TaMo3Au2 (Amm2) by DFT-r2SCAN -> density of states within about 0.4 eV of the Fermi energy 0.654 states/eV per atom, highest Γ-point phonon frequency of the simulation cell 229.6 cm⁻¹
NbPd2Pt (No. 139) by HISS -> density of states within about 0.4 eV of the Fermi energy 0.347 states/eV per atom, formation energy referenced to the I4/mmm phases of NbPd3 and NbPt3 -3.909 meV atom⁻¹
ZrMo4VN6 (R3) by DFT-r2SCAN -> density of states within about 0.4 eV of the Fermi energy 0.577 states/eV per atom
ZnY2ScN (No. 123) by DFT-r2SCAN -> density of states within about 0.4 eV of the Fermi energy 0.557 states/eV per atom, highest Γ-point phonon frequency of the simulation cell 503.5 cm⁻¹
VMoNi10 (No. 2) by MS2 -> density of states within about 0.4 eV of the Fermi energy 1.061 states/eV per atom
LaCo2BGe (No. 107) by rev-vdW-DF2 -> density of states within about 0.4 eV of the Fermi energy 0.620 states/eV per atom
LuWO4 (P2/c) by BEEF-vdW -> density of states within about 0.4 eV of the Fermi energy 0.471 states/eV per atom
Ti3Ir2Ga3 (No. 189) by DFT-r2SCAN -> density of states within about 0.4 eV of the Fermi energy 0.416 states/eV per atom
InAlB2SbP3 (Pmm2) by BLYP -> density of states within about 0.4 eV of the Fermi energy 0.167 states/eV per atom
Mg3Sn3S2Se4 (No. 164) by optB88-vdW -> density of states within about 0.4 eV of the Fermi energy 0.107 states/eV per atom
In2Ga4N4SbAs (C2) by optB88-vdW -> density of states within about 0.4 eV of the Fermi energy 0.220 states/eV per atom
Nb3V3Al2 (I4mm) by WC -> density of states within about 0.4 eV of the Fermi energy 0.832 states/eV per atom